First-principles data

| Crystal | System | Method | Remark | Initial-state O 1s binding-energy shift (relative to its element's mean in the defect-free film) [eV] | Initial-state O 1s binding-energy shift (relative to the same atom without the defect) [eV] |
|---|---|---|---|---|---|
| a-InGaZnO$_4$ (cooling rate 270 K/ps) | O atom (bonded to 1 Ga and 3 Zn; 2.56 Å from the defect) at an O vacancy (charge +2; the missing O was bonded to 1 In, 1 Ga and 1 Zn; nearest metals Zn at 1.7 Å, In at 2.1 Å, Ga at 2.9 Å, Zn at 3.2 Å and Zn at 3.5 Å) | r2SCAN meta-GGA | not checked against measurements; a learned potential made the glass; includes a lasting rearrangement of the glass; without the cell's charged background, about 0.2 eV higher per unit of positive charge; with the core hole its sign may differ | 0.61 | 0.71 |